formula & symmetry & system & method & remark & shortest Ca–O bond length, q = +2 [Å] & displacement of Ca from the lattice site in charge state +2 [Å] \\
\hline
monoclinic HfO$_{2}$ & P2$_{1}$/c, No. 14 & Ca-for-Hf substitution & HSE06 & this charge state isn't settled & 2.16 & 0.14 \\